Computed values

SCAN predicts that titanium vanadium nitride (TiV3N4) in Pm-3m, no. 221 has an electronic density of states near the Fermi level (within about 0.4 eV) of 0.738 states/eV per atom.
r²SCAN predicts that a neutral Ge vacancy (V_Ge) (site 3 of 3) in strontium nickel germanide (SrNiGe2) in P2/m, no. 10 (32-site supercell) has an average outward movement of the atoms coordinating the defect site of 0.107 Å and a largest atomic shift in the host crystal of 0.212 Å.
r²SCAN predicts that the neutral S self-interstitial (S_i) in lanthanum nickel sulfide (La2NiS) in Cmcm, no. 63 (32-atom supercell, referenced to the pure elements) has a formation energy E_f of -3.29 eV.
PET-OMAD-S (machine-learned potential) gives a neutral Pd vacancy (V_Pd) in palladium copper selenide (PdCu2Se4) in Imma, no. 74 (28-atom supercell, referenced to the pure elements) a formation energy E_f of 2.06 eV.